Computed values

- AgGa2AsSe2 (I-4m2): DFT-PBEsol lowest zone-center optical phonon frequency (negative if imaginary) 34.62 cm⁻¹
- Hf₃ON (R3m, #160): MACE-MPA-0 (machine-learned potential) lowest zone-center optical phonon frequency (negative if imaginary) 63.89 cm⁻¹
- Zr2Pt2Se7Te (P3m1), +1.5% uniaxial strain along [1-100]: r2SCAN+D3(BJ) lowest zone-center optical phonon frequency (negative if imaginary) 19.19 cm⁻¹
- Sc₃AlO (P6₃/mmc, #194): DFT-PBEsol lowest zone-center optical phonon frequency (negative if imaginary) 103.3 cm⁻¹, 300 K lattice-scattering resistivity in the basal plane 145.5 μΩ·cm, phonon-induced electrical resistivity in the c direction at 300 K 51.30 μΩ·cm, electron-phonon coupling constant λ 0.426, electron MFP at 300 K 2.093 nm
- L12 TaCo₃ (Pm3̄m, #221), under biaxial strain of +0.75% in the (001) plane: DFT-PBEsol lowest zone-center optical phonon frequency (negative if imaginary) 168.8 cm⁻¹
- Y₅RuAl₄ (P4/mmm, #123): PET-MAD-S 1.6 (machine-learned potential) lowest zone-center optical phonon frequency (negative if imaginary) 56.93 cm⁻¹
- ordered Cd₀.₈₇₅Zn₀.₁₂₅Se (P3m1, #156): DFT-r2SCAN lowest zone-center optical phonon frequency (negative if imaginary) 17.03 cm⁻¹, κl,avg (300 K) 4.518 W/m-K, basal-plane (⊥ c) lattice thermal conductivity at T = 300 K 4.658 W/m-K, lattice thermal conductivity parallel to c (300 K) 4.237 W/m-K, average κL at 300 K (isotopically pure) 4.598 W/m-K
- CsKNaSb (P-3m1): vdW-DF3-opt2 lowest zone-center optical phonon frequency (negative if imaginary) 36.18 cm⁻¹
- RbK₄CuO₂S (P4/mmm, #123): MACE-MPA-0 (machine-learned potential) lowest zone-center optical phonon frequency (negative if imaginary) 35.77 cm⁻¹
- ordered Mg₀.₂₅Zn₀.₇₅Te (P4̄m2, #115): DFT-PBEsol lowest zone-center optical phonon frequency (negative if imaginary) 40.37 cm⁻¹
- SiBiTe3 (R-3): HSE06+D3(BJ) lowest zone-center optical phonon frequency (negative if imaginary) 31.81 cm⁻¹
- LiHf₂N₃ (P3̄m1, #164): PET-OMAD-S (machine-learned potential) lowest zone-center optical phonon frequency (negative if imaginary) 70.61 cm⁻¹